Simulation summary

With r²SCAN+rVV10//rev-vdW-DF2, we obtain for the reaction cyclo[CH2CH2CH2CH2CH2CH2CH2CH2]* → cyclo[CH2CH2CH2CH2CH2CH2CH2CH]* + H* on Pt(111) (remark: not checked against measurements) a surface reaction energy ΔE, each adsorbate in its own cell of -0.21 eV.

With ωB97M-V/SMD//B3LYP-D4, we obtain for the second transition state in the aqueous oxidation of the Si-Si bond of Si(OH)3-Si(GeH3)3 (a cluster model of SiGe) by HO2⁻ (3 further explicit waters, etchant at 1 mol/L, multistep oxidation; at this point: Si-O forms, Si-Si breaks, O-O breaks and 2 H transfers) a Wiberg bond index of the Si–Si bond to the leaving group of 0.58, a charge of the central Si in Knizia's intrinsic atomic orbital scheme of 1.66 e and a partial charge on the leaving silicon from intrinsic atomic orbital analysis of -0.08 e.

With ωB97M-V//ωB97X-D3(BJ), we obtain for the gas-phase dissociation In(dmae)⁺ → In + dmae⁺ (rearranged) (dmae: 2-dimethylaminoethoxo) (remark: not checked against measurements) a dissociation energy at 0 K of 0.88 eV.

Calculations on SiI adsorbed on the Co/Si-terminated CoSi2(110) surface with rev-vdW-DF2 (remark: this method missed its lab check) yield a formation energy w.r.t. SiH4(g) + HI(g) + H2(g) of -1.80 eV.

With r²SCAN-D4/SMD//B3LYP-D4, we obtain for aqueous-phase scission of the tin–oxygen bond in Sn(OH)3-OSn(OH)3 (a molecular model for SnO2) by the HF2⁻ ion (6 additional explicit H₂O, etchant at 1 mol L⁻¹, path starting with binding of the new group at the metal center) (remark: this method missed its lab check; the metal has fewer neighbors than in many solids, so may react far more easily than its film; the metal may hold too few waters; ωB97M-V's barriers on metals are below measured ones; forms with a further bridge, which can be much lower, were left out) a Gibbs energy of activation at 25 °C taken as the largest increase from the reactants or any preceding minimum of 53.6 kJ/mol and a log10 of the Eyring rate constant per bond (s⁻¹) at 25 °C and 1 M etchant of 3.4.

With optB88-vdW//rev-vdW-DF2, we obtain for the reaction CH2CHCH* → C2H2* + CH2* on Al-terminated NiAl(100) (remark: not checked against measurements) a surface reaction energy ΔE, each adsorbate in its own cell of -0.44 eV.

Calculations on a regular Si atom (as a self-trapping site) near the interface of SiO2 on the polar faces of 4H-SiC (5.3 Å into the amorphous SiO2 from interface 2, the C face, (000-1), of 4H-SiC against SiO2, at a site bonded to 4 O) with HISS (remark: one site in one model; shallow levels aren't counted) yield a stable charge state q for all Fermi levels in the 4H-SiC gap of 0.00 e.

Calculations on IrCl3(ads) → IrCl2(ads) + Cl(ads) on Si-terminated IrSi(011), axes b < a < c, at an I precoverage of 8.3 nm⁻² (A = 1.57 nm²) with harmonic transition-state theory on optB88-vdW//rev-vdW-DF2 (remark: the same calculation in rev-vdW-DF2 missed its lab check on clean surfaces' barriers; the layer rearranges into a higher form than its reference, and a lower one may exist; it may split as it lands; only an estimate, as no saddle converged; may be too fast, as any rise to the separated fragments isn't counted) yield a log10 kf(200 °C) in s⁻¹ of 10.2, a log10 kf(300 °C) in s⁻¹ of 10.6 and a log10 kf(400 °C) in s⁻¹ of 10.9.

With r²SCAN with semicore states, we obtain for an O atom (bonded to 1 In and 3 Ga at 1.88 to 2.33 Å) in amorphous In-Ga-O with In:Ga = 1:2 (defect-free quenched configuration #3) (remark: such values missed their lab check; a learned potential made the glass) a ¹⁷O C_Q of 1.97 MHz.

With HSE06 on r²SCAN geometries, we obtain for the recoil ejection of As from the surface of clean In0.5Ga0.5As(110) surface (0 K, 1.46 nm² cell, As kicked outward along the normal, 2 As-Ga and 1 As-In bonds to the surface, 0.18 Å below the topmost atom) (remark: not checked against measurements) a single-point removal energy of neutral As with no geometry optimization of 5.45 eV.

Calculations on the reaction Co(EtCp)2(g) + Al(CH3)3(g) → CoAl(s) + 19/9 cyclo[C(CHCH3)CHCHCHCH](g) + 11/18 H2(g) + 20/9 CH4(g) with optB88-vdW//rev-vdW-DF2 (remark: this method missed its lab check, putting depositions too far uphill) yield an electronic energy of reaction of -0.19 eV, a ΔrG at 200 °C, pi = 1 bar for every gas of -2.06 eV, a ΔrG at 300 °C, pi = 1 bar for every gas of -2.40 eV and a ΔrG at 400 °C, pi = 1 bar for every gas of -2.74 eV.

Calculations on the aqueous cleavage of the Al-N bond of Al(OH)2(H2O)-NHAl(OH)2(H2O) (a cluster model of AlN) by HF2⁻ with NH4⁺ (3 further explicit waters, etchant at 1 mol/L, its parts already together, a path on which the metal first binds the new group) with ωB97M-V/C-PCM//B3LYP-D4 (remark: this method missed its lab check; the metal has fewer neighbors than in many solids, so may react far more easily than its film; the metal may hold too few waters; ωB97M-V's barriers on metals are below measured ones; forms with a further bridge, which can be much lower, were left out) yield a Gibbs energy of activation at 25 °C taken as the largest increase from the reactants or any preceding minimum of 38.0 kJ/mol and a lg(k/s⁻¹) per bond from Eyring theory at 25 °C and c(preassociated etchant) = 1 mol/L of 6.1.

Calculations on (CH3)3CN elimination from Mo((CH3)3CN)2(N(CH3)2)2* to Mo((CH3)3CN)(N(CH3)2)2* + (CH3)3CN* on Mo(321) with a CO precoverage of 5.4 per nm² (A = 1.67 nm²) with rev-vdW-DF2 (remark: this method missed its lab check on clean surfaces' barriers; the barrier may be far too high, as the path may not begin at the reactant's lowest pose; the layer rearranges into a higher form than its reference, and a lower one may exist) yield a forward activation barrier from the adsorbed reactant of 0.57 eV and an ETS relative to the gas-phase reactant of -2.72 eV.

Calculations on Pt on Bi's site in BiSbTe3 in P2/m (an ordered alloy, with the pure elements as reservoirs) with rev-vdW-DF2 with HSE06 band edges (remark: an unsure finite-size correction; not checked against measurements) yield an E_form (EF at midgap) of 0.71 eV and a defect charge state q (EF at midgap) of 1 e.

Calculations on the reaction Ir(hfac)(CO)2* → Ir(hfac)(CO)* + CO* on Ir(111) precovered with 4.3 C2H5 per nm² (1.61 nm² cell, hfac: hexafluoroacetylacetonate) with harmonic transition-state theory on r²SCAN+rVV10//rev-vdW-DF2 (remark: the same calculation in rev-vdW-DF2 missed its lab check on clean surfaces' barriers; may be too fast, as any rise to the separated fragments isn't counted) yield a log10 kf(200 °C) in s⁻¹ of 9.9, a log10 kf(300 °C) in s⁻¹ of 10.4 and a log10 kf(400 °C) in s⁻¹ of 10.8.

Calculations on the reaction Al(CH3)2Cl* → Al(CH3)2* + Cl* on Rh(100) with harmonic transition-state theory on r²SCAN+rVV10//rev-vdW-DF2 (remark: the same calculation in rev-vdW-DF2 missed its lab check on barriers; it probably has a faster way to split) yield a log10 kf(200 °C) in s⁻¹ of 10.6, a log10 kf(300 °C) in s⁻¹ of 11.0, a log10 kf(400 °C) in s⁻¹ of 11.3, a log10 of the reverse reaction rate per site in s⁻¹ at unit coverages and 300 °C of 7.7 and a log10 γ at 300 °C, γ = reaction probability per gas-surface collision of 0.0.

With r²SCAN, we obtain for dissolved Pd in HfC in Fm-3m (rich limits set by the pure elements or spontaneous vacancies, ignoring other compounds) (remark: this method missed its lab check; this route is in doubt) an equilibrium activation energy Q for diffusion via Hf vacancies in the Hf-rich limit, measured from its lowest-energy site of 14.09 eV and an equilibrium activation energy for diffusion by the Hf vacancy mechanism, relative to its most stable site (C-rich limit) of 10.51 eV.

Calculations on a Zn_i center in zinc-blende GaAs in F-43m (most stable configuration on the diffusion path) with GGA-PBEsol (remark: a rival form or path lies close; the same calculation in r2SCAN missed its lab check) yield a defect relaxation volume for q = 0 of 16.7 Å^3.

Calculations on a Ga atom (bonded to 4 O; 3.98 Å from the defect) at an O vacancy (charge 0; the missing O was bonded to 1 In and 2 Ga; nearest metals Ga at 1.5 Å, In at 1.9 Å, Ga at 2.4 Å, Ga at 3.3 Å and Ga at 3.7 Å) in non-crystalline In–Ga–Zn oxide with [In]:[Ga]:[Zn] = 2:3:1 with r²SCAN (remark: such values missed their lab check; a learned potential made the glass) yield a ⁷¹Ga QCC (C_Q) of 27.3 MHz and an EFG asymmetry parameter η of 0.40.

Calculations on an O vacancy with added H and F near the interface of orthorhombic Hf0.5Zr0.5O2(100) on amorphous SiO2 (in o-Hf0.5Zr0.5O2, 0.7 Å away from interface 1) with TASK (remark: one site in one model; a metastable level in HSE06; the same calculation in HSE06 missed its lab check) yield a position of the +2/+1 level above the valence-band top of orthorhombic Hf0.5Zr0.5O2 of 5.10 eV and a position of the -1/-2 level above the valence-band top of orthorhombic Hf0.5Zr0.5O2 of 4.64 eV.

With r²SCAN, we obtain for a Ga atom (bonded to 4 O; 3.71 Å from the defect) at an O vacancy (charge +2; the missing O was bonded to 2 Ga and 2 Zn; nearest metals Ga at 2.1 Å, Zn at 2.2 Å, Zn at 2.3 Å, Ga at 2.4 Å and In at 3.4 Å) in a-InGaZnO4 cooled at a rate of 3 × 10¹² K/s (remark: such values missed their lab check; a learned potential made the glass) a ⁷¹Ga QCC (C_Q) of 18.7 MHz and an EFG asymmetry parameter η of 0.49.

With HSE, we obtain for polar orthorhombic (Pca21) ZrO2 with Ba on 6.25% of the cation sites and Nb on 12.5% of the cation sites (unstressed, disorder represented by a single Zr26Nb4Ba2O64 quasirandom cell) a direction-averaged clamped-strain static permittivity of 31.0, a static dielectric constant along the long a axis at fixed strain of 25.5, an ε22^S (static) of 34.9 and a clamped static relative permittivity along the polar axis c of 32.5.

With LAK on r²SCAN geometries, we obtain for a Zn atom (bonded to 5 O; 3.64 Å from the defect) at interstitial H (charge -1; as a hydroxyl; nearest metals Zn at 2.5 Å, Zn at 2.5 Å, Zn at 3.3 Å, Zn at 3.4 Å and Zn at 3.6 Å) in amorphous Ga-Zn oxide (Ga:Zn = 1:5) (remark: such values missed their lab check; a learned potential made the glass; it may ionize in a larger cell; metals trap two of the electrons, and in HSE06 such forms are almost never as stable as charge +1) a ⁶⁷Zn NMR quadrupolar coupling parameter C_Q of -30.0 MHz.

With LAK on r²SCAN geometries, we obtain for an O atom (bonded to 1 In and 3 Zn at 2.00 to 2.17 Å) in amorphous In-Zn oxide (In:Zn = 1:2) (defect-free, quenched sample 4) (remark: such values missed their lab check; a learned potential made the glass; the sign means little, as η is near 1) a ¹⁷O C_Q of -2.19 MHz.